Calculations on the etch step (*O)SiCl3 + HCl(g) + H2O(g) → *OH + H2O(g) + SiCl4(g) (HCl breaking the last Si-O back bond, with H2O as the proton's relay; once the site has reacted with 2 HCl) on a-SiO2 (4.1 OH/nm²) (Si site, starting coordination 1 O (1.61 Å) + 3 Cl (2.01, 2.03, 2.04 Å), rupture of the 1.61 Å bond, lateral cell area 1.45 nm²) with r2SCAN+rVV10 (remark: one patch of a glass that a learned potential made; one site of one small amorphous model; the surface is metastable, as it has a lower form) yield a zero-point correction to the transition-state energy (relative to the separated reactants) of 0.24 eV and a zero-point correction to the reaction energy (from the separated reactants to the separated products) of 0.11 eV.
Calculations on the reaction Si-N + H2O → Si-OH + H-N of one molecule with one Si-N bond in amorphous-phase Si2N2O (single reaction site picked for a low TS: breaking bond 1.88 Å, first shell of attacked Si 4 N, first shell of leaving N 3 Si, angles to the bond at leaving atom 89° and 156°) with r2SCAN+rVV10 (remark: a learned potential made the glass; other bonds change too; rough, as the saddle's unstable mode wasn't resolved) yield a zero-point correction to the transition-state energy (relative to the free gas and the empty glass) of 0.09 eV.